Simulation summary

MoCl5 adsorbed on fluorinated bixbyite In2O3(111) with 3.4 bridging F per nm², coverage 0.56 per nm², reacted: split into MoOCl4 (with O from the surface, on F and In) and Cl (on In), 1 Mo-Cl bond opened | HSE06-D3//r2SCAN+rVV10 (remark: not checked against measurements; other products may be lower) | reactive chemisorption energy, gas-phase reference (negative = exothermic) -4.09 eV
ZrCp(NMe2)3 adsorbed on Ge(100)-(2×1), with one OH and one H on each dimer, and every OH on the same side of the row, coverage 0.78 per nm², reacted: ZrC11H25N3O (with H2O from the surface, on Ge) | HSE06-D3//r2SCAN+rVV10 (remark: not checked against measurements; other products may be lower) | reactive chemisorption energy, gas-phase reference (negative = exothermic) -2.23 eV
Ta(NtBu)(NEt2)3 adsorbed on bare rutile TiO2(110), coverage 0.65 per nm², reacted: split into TaC12H29N3 (on O) and C4H10N (on Ti), 1 Ta-N bond opened | HSE06-D3//r2SCAN+rVV10 (remark: not checked against measurements; depends on the slab's thickness; other products may be lower) | reactive chemisorption energy, gas-phase reference (negative = exothermic) -3.26 eV